gallium(III) arsenide in F$\bar{4}$3m, ordered alloy with B on 1 of 8 Ga sites, charge-neutral Ga$_{7}$BAs$_{8}$ cell with F$\bar{4}$3m symmetry
functional: r2SCAN
average lattice parameter a referred to the host unit cell: 5.567 Å
misfit volume per B solute atom with respect to the pure host: -19.6 Å3